r²SCAN+rVV10 on r²SCAN geometries run on an extra Co atom in amorphous Zn2SiO4, charge +2, Fermi level at mid-gap, mean over cells' lowest sites (remark: not checked against measurements; a learned potential made the glass) finished: solution energy (against bulk Co) = -0.69 eV, solution energy (against a free Co atom) = -5.58 eV
HSE06-D3(BJ)//r²SCAN+rVV10 run on otherwise H-covered GaN(0001), reaction GeH4(g) + NH2* → NH(GeH3)* + H2(g) (exchange with a surface group; the two bonds swap partners) at a surface Ga atom, H on three top atoms in four, a neighbouring Ga bears H, 1.05 nm² cell (remark: not checked against measurements; the surface rearranged as it relaxed) finished: adsorption energy before reaction (negative if bound) = -0.71 eV, reaction energy (from the separated reactants to the separated products) = -0.09 eV, reaction energy (from the separated reactants to the adsorbed products, before desorption) = -0.34 eV, desorption energy of the gaseous product = 0.26 eV
r²SCAN ΔSCF on r²SCAN+rVV10 geometries run on bare Pd(111) slab, surface Pd atom (bonded to 9 Pd, and to W of the adsorbate; 0.1 Å below the adsorbate-free surface's top heavy atom; one of 2 alike) beside the adsorbed product of the step WCl5 → WCl4* + Cl*, surface coverage 0.95 nm⁻² (remark: its lab check passed, but had no case like this; the product may have lower forms) finished: core-level Pd 3d5/2 binding energy (from the Fermi level, calibrated to one measured line) = 335.95 eV, core-level Pd 3d5/2 binding-energy shift (relative to the substrate's own line) = 0.87 eV, initial-state part of the Pd 3d5/2 shift (relative to the substrate's own line) = 0.49 eV, final-state (screening) part of the Pd 3d5/2 shift (relative to the substrate's own line) = 0.38 eV
DFT-r2SCAN run on HfZrO4 (Pc), Ga on Hf's site next to Ti on Hf's site, polar orthorhombic phase, Hf and Zr in alternate (001) planes, charge -1 finished: Bader charge of O (one atom 3.2 Å from the defect's centre) = -1.29 e, Bader charge of O (mean over 2 atoms 3.7 Å from the defect's centre) = -1.33 e, Bader charge of O (mean over 2 atoms 3.9 Å from the defect's centre) = -1.33 e, Bader charge of Hf (one atom 3.9 Å from the defect's centre) = 2.66 e, Bader charge of O (one atom 4.2 Å from the defect's centre) = -1.29 e, Bader charge of Zr (one atom 5.2 Å from the defect's centre) = 2.67 e
DFT-r2SCAN run on monoclinic (P21/c) Hf0.5Zr0.5O2 with N on 3.12% of the anion sites and compensating vacancies on 1.56% of the O sites, clamped to the polar phase's (111) plane at +2% biaxial strain, in its own lowest orientation, one quasi-random Hf16Zr16O61N2 cell (remark: not checked against measurements) finished: mean static permittivity (at fixed strain) = 20.0, static permittivity normal to the film (at fixed strain, with its long axis at about 55° to the film's normal, its twofold axis at about 55° to the film's normal and the normal within its obtuse angle) = 20.9, mean optical permittivity = 4.91, lowest principal static permittivity (at fixed strain) = 16.9, middle principal static permittivity (at fixed strain) = 21.2, highest principal static permittivity (at fixed strain) = 21.9
DFT-r2SCAN run on amorphous In-Ga oxide (In:Ga = 1:1), O atom (bonded to 2 In and 1 Ga; 3.81 Å from the defect) at interstitial H (charge -1; as H on metal; nearest metals In at 1.8 Å, In at 2.1 Å, In at 3.1 Å, Ga at 3.3 Å and Ga at 3.3 Å) (remark: not checked against measurements; a learned potential made the glass; usually not the lowest form at this charge; includes a lasting rearrangement of the glass; without the cell's charged background, about 0.2 eV higher per unit of positive charge; with the core hole its sign may differ) finished: initial-state O 1s binding-energy shift (relative to its element's mean in the defect-free film) = -0.47 eV, initial-state O 1s binding-energy shift (relative to the same atom without the defect) = 0.09 eV
DFT-HSE06 run on amorphous SiO₂ with an amorphous ZrO₂ overlayer, Zr atom (bonded to 7 O at 1.96 to 2.46 Å; 2.7 Å from the defect's centre; 0.9 Å into the amorphous ZrO2 from the interface) at an O vacancy (charge +2; 2.8 Å into the amorphous ZrO2 from the interface) in a stack (remark: one small model of the interface; includes a wider rearrangement of the stack; atoms move off their sites) finished: intrinsic-atomic-orbital (IAO) charge of Zr (ground state) = 1.66 e
r²SCAN ΔSCF on HSE06 geometries run on Ga-terminated GaAs(001)/Al₂O₃ heterostructure, Ga atom (bonded to 1 O at 1.86 Å, 1 Cl at 2.22 Å and 2 As at 2.41 to 2.42 Å; bonded to the added Cl; 0.8 Å into the GaAs from the interface) at a Ga dangling bond (backed by two As and one O) with added Cl (charge 0; 0.2 Å into the GaAs from the interface) in a stack (remark: atoms' shifts narrowly missed their lab check; one small model of the interface) finished: core-level Ga 2p binding-energy shift (relative to the same atom without the defect) = 0.44 eV
r²SCAN+rVV10 run on calcium- and hafnium-codoped wurtzite Al₀.₆₇Sc₀.₃₃N, with 4.17% and 4.17% of cation sites occupied, respectively, fully relaxed, single Al₂₈Sc₁₆Hf₂Ca₂N₄₈ SQS finished: effective coordination number of Al = 4.0, mean bond length of Al = 1.913 Å, effective coordination number of Sc = 4.0, mean bond length of Sc = 2.080 Å, effective coordination number of Hf = 4.1, mean bond length of Hf = 2.061 Å
LAK on r²SCAN geometries run on amorphous Ga2O3, Ga atom (bonded to 4 O; to 5 O without the defect; 2.74 Å from the defect) at interstitial H (charge -1; as H on metal; nearest metals Ga at 1.5 Å, Ga at 2.2 Å, Ga at 2.7 Å, Ga at 2.8 Å and Ga at 2.9 Å) (remark: such values missed their lab check; a learned potential made the glass; usually not the lowest form at this charge) finished: quadrupole coupling C_Q of ⁷¹Ga = -18.6 MHz
rev-vdW-DF2 with spin-orbit coupling run on 3-layer stack of α-In2Se3-type Ga2Se3 (fourfold side down) in AbBcA BcCaB CaAbC stacking, stacking notation starts at the bottom, capitals mark anions (remark: not checked against measurements; rough, as the gap is nearly or fully closed) finished: mean electrostatic potential at layer 2's atoms minus layer 1's (from the bottom) = -555.2 mV, mean electrostatic potential at layer 3's atoms minus layer 2's (from the bottom) = -501.1 mV
HISS run on interstitial In near the a-Al₂O₃/a-InGaZn₄O₇ interface, on the a-InGaZn₄O₇ side, 0.7 Å from interface 2, bonds to O: 5 at charge +3, 5 at charge +1 (remark: one site in one model; the glass itself may hold the carrier; includes a wider rearrangement of the stack; the defect moves or rebonds away from this site; not converged with the cell's size; the same calculation in HSE06 missed its lab check) finished: transition level above valence band of amorphous InGaZn4O7 (+3/+1) = 3.40 eV
r²SCAN on HSE06 geometries run on c-boron nitride, C–Mg defect pair (C_B–Mg_B), charge +1, spin 1/2, about Cs symmetry, nucleus: C with 4 N at 1.44 to 1.52 Å, part of the defect, 4.3 Å from the atom with the most spin finished: net spin on the atom (in its Voronoi cell) = 0.001 electrons
harmonic transition-state theory on rev-vdW-DF2 run on reaction Rh(EtCp)(cod)* + O* → Rh(cyclo[CCH2CH2CHCHCH2CH2CH])(EtCp)* + OH* on Rh(100), cod: 1,5-cyclooctadiene (remark: this method missed its lab check on barriers; an adsorbed state has a lower form, perhaps behind a barrier) finished: log10 of the forward rate constant in s⁻¹ (200 °C, per site at unit coverages) = 1.0, log10 of the forward rate constant in s⁻¹ (300 °C, per site at unit coverages) = 3.0, log10 of the forward rate constant in s⁻¹ (400 °C, per site at unit coverages) = 4.4
RPBE on r²SCAN geometries run on cubic tungsten (No. 223), vacancy-mediated Ti diffusion, replacing tungsten, with a tungsten-site vacancy as its partner (remark: the same calculation in r2SCAN missed its lab check on differences between solutes) finished: activation energy of diffusion with equilibrium vacancies = 6.35 eV, activation energy of diffusion at a fixed vacancy concentration = 2.88 eV
r²SCAN+rVV10 run on polar orthorhombic (Pca21) ZrO2 with V on 6.25% of the cation sites and N on 3.12% of the anion sites, stress-free, one quasi-random Zr30V2O62N2 cell, uniform polarization reversal with oxygen crossing the cation planes, through Pbcm (remark: this method missed its lab check; real films switch at far lower fields) finished: intrinsic coercive field from the path's steepest slope (forward) = 12.7 MV/cm, intrinsic coercive field from the path's steepest slope (backward) = 12.7 MV/cm
DFT-r2SCAN run on rhombohedral LAO, Sr–H defect pair (Sr_La–Hᵢ), minimum-energy configuration at every charge state (remark: rough, as the host's stress is far from linear; the pair may not be bound; not checked against measurements) finished: relaxation volume (charge -2, Fermi level at the valence band top) = 6.6 Å³, relaxation volume (charge -2, Fermi level at the conduction band bottom) = 8.5 Å³, slope of the formation energy with tensile biaxial strain in the (001) plane (charge -2, Fermi level at the valence band top) = -53 meV/%, slope of the formation energy with tensile strain under uniaxial stress along [100] (charge -2, Fermi level at the valence band top, minimum over orientations) = -138 meV/%, slope of the formation energy with tensile strain under uniaxial stress along [100] (charge -2, Fermi level at the valence band top, maximum over orientations) = 65 meV/%
DFT-r2SCAN run on cubic ScAl (No. 221), free-standing 1.07 nm thick (111) film, 11-layer slab, Al-terminated on both sides (remark: this method missed its lab check on elements' work functions) finished: work function = 4.63 eV
harmonic transition-state theory on rev-vdW-DF2 run on NO* → N* + O* on Ir(100) (remark: this method missed its lab check on barriers) finished: log10 of the forward rate constant in s⁻¹ (200 °C) = 9.9, log10 of the forward rate constant in s⁻¹ (300 °C) = 10.3, log10 of the forward rate constant in s⁻¹ (400 °C) = 10.6, log10 of the backward rate constant in s⁻¹ (300 °C, per site at unit coverages) = 4.1
harmonic transition-state theory on optB88-vdW//rev-vdW-DF2 run on reaction Mo((CH3)3CN)2(N(CH3)2)2* → Mo((CH3)3CN)2(CH3NCH2)(N(CH3)2)* + H* on Si-terminated tetragonal MoSi2(112) precovered with 1.8 (CH3)3CN per nm², surface cell area 1.65 nm² (remark: the same calculation in rev-vdW-DF2 missed its lab check on clean surfaces' barriers; the surface itself rearranges; the barrier may be far too high, as the path may not begin at the reactant's lowest pose; only an estimate, as no saddle converged; may be too fast, as any rise to the separated fragments isn't counted) finished: log10 of the forward rate constant in s⁻¹ (200 °C) = 5.3, log10 of the forward rate constant in s⁻¹ (300 °C) = 6.7, log10 of the forward rate constant in s⁻¹ (400 °C) = 7.7
ωB97X-D3(BJ) run on the gas-phase protolysis Si(CH3)4 + CH3CH2OH → Si(CH3)3(OCH2CH3) + CH4 finished: activation entropy at 298 K and 1 bar (from separated reactants, singlet path) = -152.2 J/(mol K), zero-point contribution to the activation enthalpy (from separated reactants, singlet path) = -3.9 kJ/mol
PBEsol ΔSCF on r²SCAN+rVV10 geometries run on bare Cu(110) slab, surface Cu atom (bonded to 7 Cu, and to Cl and Mo of the adsorbate; level with the adsorbate-free surface's top heavy atom) beside the adsorbed product of the step MoO2Cl2 → MoO2Cl* + Cl*, surface coverage 0.93 nm⁻² (remark: its lab check passed, but had no case like this; not fully relaxed in its magnetic state; the product may have lower forms) finished: core-level Cu 2p3/2 binding energy (from the Fermi level, calibrated to one measured line) = 932.75 eV, core-level Cu 2p3/2 binding-energy shift (relative to the substrate's own line) = -0.06 eV
r²SCAN+rVV10 run on 6-atom Co nanocluster on a bare rutile TiO₂(110) support, unreacted with the surface (remark: this method missed its lab check; depends on the slab's thickness) finished: energy of the heaped or upright form less the flat-lying form = 0.04 eV
RPBE//rev-vdW-DF2 run on reaction 2 Ni(EtCp)2(g) + SiH2I2(g) → Ni2Si(s) + 4 cyclo[C(CHCH3)CHCHCHCH](g) + 3 H2(g) + I2(g) (remark: this method missed its lab check, putting depositions too far uphill) finished: electronic reaction energy = 1.86 eV, reaction free energy with each gas at 1 bar (200 °C) = -2.04 eV, reaction free energy with each gas at 1 bar (300 °C) = -2.72 eV, reaction free energy with each gas at 1 bar (400 °C) = -3.40 eV